Computed values

LaIrAl3 [I4mm], (100) surface, 8.6 Å film by r2SCAN => calculated band gap 0.00 eV
Ga8Te3Se5, As substituting for Se (site 1 of 5) in a sheet, 6.67% As by r2SCAN => height between the outermost atoms 4.960 Å, mean distance from the doped site to its 3 nearest neighbours 2.445 Å, change in area per atom 0.505 %
NbMo₃C₂N₂ [P6̄m2], neutral antisite Nb on the Mo sublattice (Nb(Mo)) (next to 3 C and 3 N), 32-atom supercell, elemental reference states by HSE06 (remark: doubtful: it includes the strain energy of another functional's geometry) => defect formation energy -1.11 eV
AgNCO [Cmcm], Cl substituting for O, 8.33% Cl by rVV10 (remark: doubtful) => net spin moment of the cell 0.270 μB, largest spin moment on one atom 0.044 μB
GeTiTe₃ [R3̄], sheet, 1-layer slab by rVV10 => cleavage energy 0.41 J/m²
Ca₆S₅(010) slab [C2/m], 17.9-Å-thick slab by HISS (remark: doubtful: it includes the strain energy of another functional's geometry) => surface energy 0.98 J/m²
BaCaMgZn [F4̄3m], neutral C in an interstitial position (Cᵢ), 32-atom supercell, elemental reference states by optB88-vdW (remark: doubtful: it includes the strain energy of another functional's geometry) => defect formation energy 1.48 eV
Hg2MgBe2Se3Te2 [Cm] by r2SCAN => hole mass (harmonic mean over directions) 0.463 m_e, median energy of the optical transitions 4.834 eV, energy of mixing from Hg2Be3Se3Te2 and Hg2Mg3Se3Te2 in the Cm structure 38.12 meV/atom
Pd₆NiCu [P4/mmm], neutral antisite Ni on the Pd sublattice (Ni(Pd)) (next to 2 Cu, 2 Ni and 8 Pd), calculated in a cell of 32 atoms by PBEsol => density of states within about 0.4 eV of the Fermi level 1.387 states/eV per atom, spin polarisation near the Fermi level -28.19 %, largest spin moment on one atom 0.832 μB
BaMg₂Ag₂Ga₂(101̄1) slab [R3̄m], 11.6-Å-thick slab by optPBE-vdW (remark: doubtful) => density of states within about 0.2 eV of the Fermi level 0.461 states/eV per atom
Sc₄C₂SSe [P6̄m2], P replacing C (P(C)), site fraction 1/8 by PBEsol => substitution energy -1.40 eV
Sn₃Ge₄Si₅ [P1], neutral Ge-site vacancy (V(Ge)) (site 4 of 4), calculated in a cell of 24 atoms by rev-vdW-DF2 => density of states within about 0.4 eV of the Fermi level 0.197 states/eV per atom
Ru₂Si [C2/m] by PET-OMAD-S (machine-learned potential) => volume 12.8 Å³ per atom
LuLaO2 [R-3m], neutral H interstitial, 28-atom cell, from the pure elements by HSE06 (remark: doubtful: it includes the strain energy of another functional's geometry) => defect formation energy 0.06 eV
Cs₂RbScF₆(110) slab [Fm3̄m], 13.2-Å-thick slab by LDA => calculated smallest direct gap 5.791 eV
In3Se4 [R-3m], Mo substituting for In (6-fold site), 1 in 12 by rVV10 (remark: doubtful) => net spin moment of the cell 2.528 μB
AgSn₅Sb₄ [Fmmm], In replacing Sn (In(Sn)) (next to 1 Ag and 5 Sb), site fraction 1/15 by r²SCAN+D3(BJ)-ATM => substitution energy -0.16 eV
Hf₃Ta₂C₅ [C2/m], neutral Hf-site vacancy (V(Hf)) (site 1 of 2), calculated in a cell of 30 atoms by r2SCAN => density of states within about 0.4 eV of the Fermi level 0.167 states/eV per atom
AlB2-type magnesium diboride [P6/mmm], Na replacing Mg (Na(Mg)), site fraction 1/8 by LDA (remark: doubtful: it includes the strain energy of another functional's geometry) => substitution energy 1.42 eV
In₂GaBP₄ [Pm] by HISS => calculated widest gap near the Fermi level 1.255 eV, calculated gap between filled and empty levels 1.255 eV
CaAuCu₄ [F4̄3m] by r2SCAN => density of states within about 0.4 eV of the Fermi level 0.396 states/eV per atom
Ta2NbO6 [P42/mnm] by MS-B86bl => density of states within about 0.4 eV of the Fermi level 0.284 states/eV per atom
Sb₂SeTe₂ [Pnma], neutral antisite Sb on the Se sublattice (Sb(Se)), calculated in a cell of 40 atoms by LDA (remark: doubtful: the moment doesn't fit the electron count, so bands are partly filled on this k-mesh) => net spin moment of the cell 0.673 μB, largest spin moment on one atom 0.485 μB
LuPdAs [P31m], Ni replacing Pd (Ni(Pd)), site fraction 1/9 by r2SCAN => substitution energy 0.73 eV
Ag₃Sn₄(001) slab [C2/m], 16.6-Å-thick slab by HLE17 (remark: doubtful) => density of states within about 0.2 eV of the Fermi level 0.397 states/eV per atom
CdHg₄Se₄Te [I4̄m2] by PET-OMat-S (machine-learned potential) => elastic constant C44 20.84 GPa, Poisson's ratio (Hill average) 0.338, longitudinal speed of sound in a polycrystal 2.877 km/s, transverse speed of sound in a polycrystal 1.422 km/s, elastic Debye temperature 150.0 K
In₆PAs₅ [R3], O replacing As (O(As)) (site 2 of 3), site fraction 1/20 by r2SCAN (remark: doubtful) => substitution energy -0.56 eV
W2SiC [Pmm2] by r²SCAN-L (remark: doubtful: it relaxed to a cell whose proportions differ from the given one's by over 8%) => density of states within about 0.4 eV of the Fermi level 0.436 states/eV per atom
Y₆CoBi₂ [P6̄2m] by PBEsol+DMFT => largest lasting moment of a d shell in the paramagnet 0.232 μB, largest instantaneous moment of a d shell 1.494 μB, mass enhancement of the quasiparticles 1.070
magnesium iodide [R3̄m], sheet, 1-layer slab by HSE06+D3 => mean electron mass 0.38 electron masses
Mg₂Ga [P31c], Si replacing Ga (Si(Ga)) (9-fold site), site fraction 1/18 by PBEsol (remark: doubtful: the cells may differ in a second way, such as a distortion that only some of them made, so their differences needn't come from the stated change) => substitution energy 0.29 eV
In₃Te(110) slab [P4/mmm], 8.3-Å-thick slab by r2SCAN => work function 4.30 eV